Crystal & Space group & Case & Functional & Remark & Result & observed \\
\hline
W-Cr compound W$_8$Cr & I4/mmm, tetragonal & neutral W vacancy (14-fold site), 27-atom supercell & HISS & - & density of states within about 0.4 eV of the Fermi level 0.374 states/eV per atom & - \\
Ca-Zr-Pd compound Ca$_3$ZrPd$_4$ & P4/mmm, tetragonal & - & GGA-PBEsol & - & density of states within about 0.4 eV of the Fermi level 0.494 states/eV per atom & - \\
Mg-Ti-Pd compound Mg$_2$TiPd$_9$ & P4/mmm, tetragonal & neutral Ti-on-Pd antisite defect (site 1 of 4), 48-atom supercell & r2SCAN+D3(BJ) & - & density of states within about 0.4 eV of the Fermi level 0.680 states/eV per atom & - \\
Y-Sc-Rh-Ni compound YScRhNi & F$\bar{4}$3m, cubic & neutral Sc-on-Rh antisite defect, 32-atom supercell & r²SCAN & - & density of states within about 0.4 eV of the Fermi level 0.657 states/eV per atom & - \\
Ti5TaAl2C4 & P-3m1 & neutral Ti vacancy (site 3 of 3), 48-atom cell & DFT-LDA & - & density of states within about 0.4 eV of the Fermi level 0.385 states/eV per atom & - \\
Sr$_4$Ga$_3$Ge (strontium gallium germanide) & Pmm2, orthorhombic & neutral Ga-on-Ge antisite defect, 32-atom supercell & r²SCAN & - & density of states within about 0.4 eV of the Fermi level 0.645 states/eV per atom & - \\
LaAuZnAs2 & P3m1 & Ga substituting for Zn, 1 in 9 & r²SCAN & - & density of states within about 0.4 eV of the Fermi level 0.143 states/eV per atom & - \\
Sc-Zr-Ru compound ScZrRu$_2$ & Fm$\bar{3}$m, cubic & - & r²SCAN & doubtful: the average over energy may be far from the value at the Fermi level itself, and can even change the other way & density of states within about 0.4 eV of the Fermi level 0.462 states/eV per atom & - \\
CoCu3In6 & P3m1 & neutral Cu interstitial, 30-atom cell & r2SCAN+rVV10 & - & density of states within about 0.4 eV of the Fermi level 0.302 states/eV per atom & - \\
Ca-Mn-Pd compound Ca$_2$MnPd$_9$ & P4/mmm, tetragonal & neutral Pd-on-Ca antisite defect, 24-atom supercell & r²SCAN & - & density of states within about 0.4 eV of the Fermi level 0.814 states/eV per atom; spin polarisation near the Fermi level -9.76 %; net spin moment of the cell 11.04 μB; largest spin moment on one atom 4.322 μB & - \\
SrGeS$_3$ & Pm$\bar{3}$m, cubic & - & mBEEF & - & density of states within about 0.4 eV of the Fermi level 0.481 states/eV per atom & - \\
Ti$_2$RhC (titanium rhodium carbide) & R$\bar{3}$m, rhombohedral & - & HSE & - & density of states within about 0.4 eV of the Fermi level 0.471 states/eV per atom & - \\
Ti6In2N & P4/mmm & Sn substituting for In, 1 in 8 & r²SCAN & - & density of states within about 0.4 eV of the Fermi level 1.091 states/eV per atom & - \\
Ca-Ag-Ga compound Ca$_6$AgGa$_5$ & Cmmm, orthorhombic & neutral Ca interstitial, 36-atom supercell & EV93 & - & density of states within about 0.4 eV of the Fermi level 0.501 states/eV per atom & - \\
Ge$_3$Si$_2$C & I$\bar{4}$m2, tetragonal & neutral Si vacancy, 54-atom supercell & GFN1-xTB (tight binding) & - & density of states within about 0.4 eV of the Fermi level 0.177 states/eV per atom & - \\
Y$_3$IrRhPtZn$_3$ & P3, trigonal & neutral Rh interstitial, 27-atom supercell & optB88-vdW & - & density of states within about 0.4 eV of the Fermi level 0.511 states/eV per atom & - \\
Y-Pd-Cu-Ga compound Y$_2$Pd$_4$CuGa$_3$ & P$\bar{4}$m2, tetragonal & - & HISS & - & density of states within about 0.4 eV of the Fermi level 0.413 states/eV per atom & - \\
Ba-Au-Ag-Ga compound Ba$_2$Au$_3$AgGa$_4$ & C222, orthorhombic & Cs at the Ba position, 1/6 substitution & WC & - & density of states within about 0.4 eV of the Fermi level 0.520 states/eV per atom & - \\
Mg-Co-Ga compound MgCo$_4$Ga$_3$ & R$\bar{3}$m, rhombohedral & - & GGA-PBEsol & - & density of states within about 0.4 eV of the Fermi level 0.523 states/eV per atom & - \\
CaY$_2$ZrP$_4$ (calcium yttrium zirconium phosphide) & P2/m, monoclinic & - & HSEsol & - & density of states within about 0.4 eV of the Fermi level 0.104 states/eV per atom & - \\
Ca-Ag compound Ca$_2$Ag & I4/mmm, tetragonal & Li at the Ag position, 1/9 substitution & r2SCAN+SOC & - & density of states within about 0.4 eV of the Fermi level 0.815 states/eV per atom & - \\
Mg-Y-Ni compound MgY$_2$Ni & P4/mmm, tetragonal & - & DFT-LDA & - & density of states within about 0.4 eV of the Fermi level 0.785 states/eV per atom & - \\
PdNi$_7$Ge$_2$Si$_6$ & Pm, monoclinic & - & r2SCAN+rVV10 & - & density of states within about 0.4 eV of the Fermi level 0.281 states/eV per atom & - \\
Sc-Ta-Nb-Pd compound Sc$_2$TaNbPd$_{12}$ & I4/mmm, tetragonal & - & GGA-PBEsol & - & density of states within about 0.4 eV of the Fermi level 0.474 states/eV per atom; energy of mixing from ScNbPd6 and ScTaPd6 in the P4/mmm structure -0.528 meV/atom & - \\
Cu2Sb-type MnAlGe & P4/nmm & - & r²SCAN & - & density of states within about 0.4 eV of the Fermi level 0.344 states/eV per atom; spin polarisation near the Fermi level 32.51 %; largest spin moment on one atom 2.604 μB & ordered moment = 1.7 μB (Cu2Sb type, for Mn, M(I) site) \\
ZrBi & P213 & neutral Zr vacancy, 32-atom cell & DFT-LDA & - & density of states within about 0.4 eV of the Fermi level 0.613 states/eV per atom & - \\
Ba-Co-Ga compound BaCoGa$_6$ & P4/mmm, tetragonal & Zn at the Ga position (next to 5 Ga), 8.33% Zn-doped & GGA-PBEsol & - & density of states within about 0.4 eV of the Fermi level 0.517 states/eV per atom & - \\
Mg-Mn-Rh compound MgMn$_2$Rh$_3$ & P4/mmm, tetragonal & Cd at the Mg position, 1/4 substitution & r²SCAN & - & density of states within about 0.4 eV of the Fermi level 0.808 states/eV per atom; spin polarisation near the Fermi level 53.54 %; largest spin moment on one atom 3.827 μB & - \\
Ca-Pt-In compound Ca$_3$Pt$_8$In & Cm, monoclinic & Na at the Ca position (next to 4 Ca and 12 Pt), 1/9 substitution & vdW-DF3-opt2 & - & density of states within about 0.4 eV of the Fermi level 0.440 states/eV per atom & - \\
NbS (niobium sulfide) & P$\bar{6}$m2, hexagonal & Fe at the Nb position, 25% Fe-doped & TASK & - & density of states within about 0.4 eV of the Fermi level 0.527 states/eV per atom; spin polarisation near the Fermi level -19.26 %; net spin moment of the cell 2.808 μB; largest spin moment on one atom 2.932 μB & - \\
Au-Ag compound Au$_4$Ag & I4/mmm, tetragonal & - & r2SCAN+SOC & - & density of states within about 0.4 eV of the Fermi level 0.252 states/eV per atom & - \\
Cu-Zn-Ga compound Cu$_9$ZnGa$_2$ & P4/mmm, tetragonal & neutral Zn-on-Ga antisite defect, 48-atom supercell & SG4 & - & density of states within about 0.4 eV of the Fermi level 0.293 states/eV per atom & - \\